First-principles data

When CaNiN in P4/mmm, No. 123 (compare: structure) is calculated with DFT (LDA), the LDA-calculated energy gap is 0.00 eV.
When Zr2CuSb3 in P-4m2 (compare: mixture) is calculated with DFT (LDA), the LDA-calculated energy gap is 0.00 eV.
When BaIr2P2 in I4/mmm, No. 139 (compare: structure) is calculated with DFT (LDA), the LDA-calculated energy gap is 0.00 eV.
When LiSn2 in P4/mmm (compare: mixture) is calculated with DFT (LDA), the LDA-calculated energy gap is 0.00 eV.